ZrAl2B6 (R-3m) by HSE06 (remark: doubtful: it includes the strain energy of another functional's geometry) => alloy formation enthalpy from the P6/mmm parent compounds ZrB$_2$ and AlB$_2$ 111.5 meV per atom